rev-vdW-DF2 run on GeCl4 on the bare TiN(100) surface, associative (non-dissociative) adsorption at 0.86 nm⁻² (remark: partly dissociated, with a bond stretched by over 18%) finished: d_min(Cl_ads-Ti_surf) = 2.51 angstrom
r2SCAN+rVV10 run on Cl2 on the chlorinated rutile TiO2(110) surface carrying 2.6 terminal and 2.6 bridging Cl atoms per nm², associative (non-dissociative) adsorption at 0.87 nm⁻² finished: d_min(Cl_ads-Ti_surf) = 2.81 angstrom, largest change in Cl-Cl bond length on adsorption = 0.080 angstrom